Calculated properties

With r2SCAN, we obtain for the (001) InCuPt2 surface (P4/mmm, tetragonal) (terminated by half a plane of CuIn over 2 Pt) an E_surf of 1.6 J/m^2.
With r2SCAN+rVV10, we obtain for a neutral Pd vacancy defect (v_Pd) in PdLaSb2 (P4/nmm, tetragonal) (Pd-rich conditions) a formation energy of 0.9 eV.
With r2SCAN with HSE06 band edges, we obtain for O incorporated on the P sublattice (O_P) in IrPTe (Pbca, orthorhombic) a number of unpaired electrons (q = +1) of 0.00, a number of unpaired electrons (q = 0) of 1 and a number of unpaired electrons (q = -1) of 0.00.
Calculations on the (100) surface of Gd5Ru2 (C2/c) (ending in Gd over Ru) with r2SCAN yield a Δz of surface Gd (positive away from the slab center) of -0.15 Å.
With r2SCAN+rVV10 with HSE06 band edges, we obtain for Li incorporated on the Mg sublattice (Li_Mg) in Cd2MgTe3 (Cc, monoclinic) (optimal growth conditions for forming the defect) a formation energy (EF = Eg/2) of 0.21 eV.
With r2SCAN with HSE06 band edges, we obtain for a K vacancy defect (v_K) in Cu4KAsS4 (P2_1, monoclinic) (optimal growth conditions for forming the defect) a defect formation energy ΔHD,q (q = 0, EF = EV) of 1.29 eV and a defect formation energy ΔHD,q (q = -1, EF = EV) of 1.42 eV.
Calculations on a Zn vacancy defect (v_Zn) in ordered Mg0.25Cd0.25Zn0.5Te (I-42m, tetragonal) with r2SCAN+rVV10 with HSE06 band edges (remark: further charges may be stable) yield a (+2/0) CTL above the VBM of 0.05 eV, a (+2/0) CTL below the CBM of 2.19 eV, a (-1/-2) CTL above the VBM of 0.86 eV and a (-1/-2) CTL below the CBM of 1.38 eV.
With r2SCAN+rVV10, we obtain for C3H4CuN3S (P2_1/c, monoclinic) an out-of-plane distance between a layer's outermost nuclei of 8.71 Å, a bulk interlayer spacing of 7.80 Å and a minimum interlayer atom–atom distance of 2.12 Å.
Calculations on a N vacancy defect (v_N) in cubic trihafnium tetranitride (I-43d, cubic) with HSE06 (remark: further charges may be stable) yield a (+3/+2) CTL above the VBM of 0.60 eV, a (+3/+2) CTL below the CBM of 1.35 eV, a (+2/+1) CTL above the VBM of 0.88 eV, a (+2/+1) CTL below the CBM of 1.06 eV, a (+1/0) CTL above the VBM of 1.95 eV and a donor ionization energy (+1/0) of 0.00 eV.
With HSE06, we obtain for the (100) surface of PbTiO3 (P2/c) (ending in half a plane of Pb over O, from the bulk band edges) an E_vac − E_CBM of 1.6 eV.
With r2SCAN with HSE06 band edges, we obtain for La incorporated on the Sr sublattice (La_Sr) in CuSrSbOSe2 (P2_1/m, monoclinic) (optimal growth conditions for forming the defect) a defect formation energy ΔHD,q (q = +1, EF = EV) of -0.29 eV, a defect formation energy ΔHD,q (q = 0, EF = EV) of 1.56 eV and a defect formation energy ΔHD,q (q = -1, EF = EV) of 2.73 eV.
Calculations on the (010) triarsenic acid surface (P-1, triclinic) (terminated by H over O and H, from the bulk band edges) with r2SCAN+rVV10 yield an ionization potential (IP) of 7.7 eV.
With r2SCAN+rVV10, we obtain for the (10-10) Ca2BaTe3 surface (P-3m1, trigonal) (terminated by Ca (out of CaTe) over Te (out of CaTe) and BaTe) an E_surf of 0.8 J/m^2.
With r2SCAN+rVV10, we obtain for the (100) HgGeSe surface (C2/m, monoclinic) (terminated by Ge over Se) an E_vac − EF of 4.3 eV.
With r2SCAN, we obtain for TiTaC2 (P4/mmm) a theoretical band gap including spin-orbit coupling of 0.00 eV.
With r2SCAN, we obtain for the (010) Re3S4Br surface (P2_1/c, monoclinic) (terminated by S over S and ReBr, from the bulk band edges) an ionization potential (IP) of 6.2 eV.
With r2SCAN, we obtain for the (01-12) NiCo3Y2 surface (R-3m, rhombohedral) (terminated by half a plane of CoNi over Y) an E_surf of 1.8 J/m^2.
With r2SCAN+rVV10, we obtain for the (10-10) CoK6Se4 surface (P6_3mc, hexagonal) (terminated by K over 2 K, from the bulk band edges) an ionization potential (IP) of 2.5 eV.
Calculations on a random alloy of Cu2CdGeTe0.4Se3.6 (I-42m) with r2SCAN+rVV10 yield a mixing enthalpy of 5.7 meV/atom, a solid-solution interaction parameter W of 0.126 eV per shared site, a theoretical density of 5.78 g/cm³ and an excess volume over the linear Vegard interpolation between end members of 0.0 %.
With r2SCAN with HSE06 band edges, we obtain for Nb on Lu's site in LuNbO4 (P2/c) a number of unpaired electrons (q = +2) of 0.00, a number of unpaired electrons (q = +1) of 1, a number of unpaired electrons (q = 0) of 2 and a number of unpaired electrons (q = -1) of 3.
Calculations on the (101) surface of NbGa3 (I4/mmm) (ending in half a plane of Ga over Ga and Nb) with r2SCAN yield an E_vac − EF of 4.4 eV.
With r2SCAN, we obtain for the (110) Mn5Ge2 surface (Ibam, orthorhombic) (terminated by Mn over Ge) a μ_loc (topmost Mn atoms) of 3.99 μB.
With DD-RSH-CAM, we obtain for an As vacancy defect (v_As) in Cd2Na3AsO6 (C2/m, monoclinic) (remark: further charges may be stable) a (-2/-4) CTL above the VBM of 3.46 eV, a (-2/-4) CTL below the CBM of 1.11 eV, a (-4/-5) CTL above the VBM of 4.53 eV and a (-4/-5) CTL below the CBM of 0.04 eV.
Calculations on S incorporated on the N sublattice (S_N) in Zn4P6ON12 (I-43m, cubic) (host decomposition products as atomic reservoirs) with r2SCAN with HSE06 band edges (remark: further charges may be stable) yield a defect formation energy ΔHD,q (q = +1, EF = EV) of 2.59 eV, a defect formation energy ΔHD,q (q = 0, EF = EV) of 6.40 eV and a defect formation energy ΔHD,q (q = -1, EF = EV) of 10.18 eV.
Calculations on the (010) AgRb2AsS4 surface (P-1, triclinic) (terminated by Rb over S) with r2SCAN+rVV10 yield a tensile surface stress τ averaged over in-plane directions of 0.1 N/m.
Calculations on Si in dilute solid solution in AlB2-type hafnium diboride with r2SCAN (remark: it replaces B; with a chemical potential of -1.6 eV for the replaced atom) yield an E_sol relative to the pure solute element of 1.21 eV.
Calculations on the (101) ytterbium dirhodium disilicide surface (I4/mmm, tetragonal) (terminated by Yb over Rh) with r2SCAN yield an E_vac − EF of 2.6 eV.
Calculations on the H interstitial (H_i) in ZrCa2O4 (Pbam, orthorhombic) (optimal growth conditions for forming the defect) with r2SCAN with HSE06 band edges yield a formation energy (EF = Eg/2) of 0.94 eV.
Calculations on the H interstitial (H_i) in ordered Hg0.25Zn0.75Se (Pmn2_1, orthorhombic) with HSE06 (remark: further charges may be stable) yield a (+1/-1) CTL above the VBM of 1.64 eV and a (+1/-1) CTL below the CBM of 0.06 eV.
With r2SCAN with HSE06 band edges, we obtain for the Al interstitial (Al_i) in zircon-type hafnium(IV) silicate an emission linewidth at 300 K for hole capture by the 0 charge state of 0.69 eV.
With r2SCAN+rVV10 with HSE06 band edges, we obtain for interstitial Te in ScInTe3 (Cmc21) (in the growth that favours it most) (remark: further charges may be stable) a defect formation energy ΔHD,q (q = +4, EF = EV) of 2.08 eV, a defect formation energy ΔHD,q (q = +3, EF = EV) of 1.92 eV, a defect formation energy ΔHD,q (q = +2, EF = EV) of 1.66 eV, a defect formation energy ΔHD,q (q = +1, EF = EV) of 1.63 eV, a defect formation energy ΔHD,q (q = 0, EF = EV) of 1.77 eV and a defect formation energy ΔHD,q (q = -1, EF = EV) of 2.78 eV.
Calculations on an O vacancy defect (v_O) in calcium bismuth tantalate (Cmc2_1, orthorhombic) (Wyck. 4a, frac. coords. 0 0.33 0.43) with r2SCAN with HSE06 band edges (remark: further charges may be stable) yield a number of unpaired electrons (q = +2) of 0.00, a number of unpaired electrons (q = +1) of 1 and a number of unpaired electrons (q = 0) of 0.00.